{"compound": "SnScTe3", "space_group": "No. 162", "method": "PET-OMat-S+D3(BJ) (machine-learned potential)", "remark": "without LO-TO splitting", "highest-frequency Γ mode without LO–TO splitting [cm⁻¹]": 230}
{"compound": "tin(IV) selenide (SnSe2)", "space_group": "No. 166", "system": "under 1.5 GPa", "method": "rVV10", "remark": "without LO-TO splitting", "highest-frequency Γ mode without LO–TO splitting [cm⁻¹]": 225}
{"compound": "barium metasilicate (BaSiO3)", "space_group": "No. 166", "method": "r²SCAN", "remark": "without LO-TO splitting", "highest-frequency Γ mode without LO–TO splitting [cm⁻¹]": 802}
{"compound": "PbRhAgS4", "space_group": "No. 74", "method": "PET-OMAD-S (machine-learned potential)", "remark": "without LO-TO splitting", "highest-frequency Γ mode without LO–TO splitting [cm⁻¹]": 348}
{"compound": "WAu2S4", "space_group": "No. 121", "method": "rVV10", "remark": "without LO-TO splitting", "highest-frequency Γ mode without LO–TO splitting [cm⁻¹]": 413}
{"compound": "manganese metal (Mn)", "space_group": "No. 166", "method": "HSE06", "remark": "without LO-TO splitting", "highest-frequency Γ mode without LO–TO splitting [cm⁻¹]": 277}
{"compound": "EuAgBi", "space_group": "P63mc", "method": "SevenNet-0 (machine-learned potential)", "remark": "without LO-TO splitting", "highest-frequency Γ mode without LO–TO splitting [cm⁻¹]": 101}
{"compound": "PbGeSi3", "space_group": "No. 160", "method": "PET-MAD-S 1.6 (machine-learned potential)", "remark": "without LO-TO splitting", "highest-frequency Γ mode without LO–TO splitting [cm⁻¹]": 470}
{"compound": "η-Sn4Au", "space_group": "No. 68", "system": "+1.6% uniaxial deformation along [001], cell otherwise fixed", "method": "PBEsol", "remark": "without LO-TO splitting", "highest-frequency Γ mode without LO–TO splitting [cm⁻¹]": 135}
{"compound": "PdKNa2Cl5F", "space_group": "No. 8", "method": "PBEsol", "remark": "without LO-TO splitting", "highest-frequency Γ mode without LO–TO splitting [cm⁻¹]": 436}
{"compound": "HfSi5C6", "space_group": "No. 146", "system": "+1.5% (0001) biaxial strain", "method": "r²SCAN", "remark": "without LO-TO splitting", "highest-frequency Γ mode without LO–TO splitting [cm⁻¹]": 862}
{"compound": "PtCs2Cl2Br2", "space_group": "No. 25", "system": "-2% (001) biaxial strain", "method": "HISS", "remark": "without LO-TO splitting", "highest-frequency Γ mode without LO–TO splitting [cm⁻¹]": 317}